## SiO₂ (silica) (space group I4̄2d), V_O[0] defect
r²SCAN with the RPA's correction results
RPA-corrected vacancy formation energy of the most electronegative element: 5.42 eV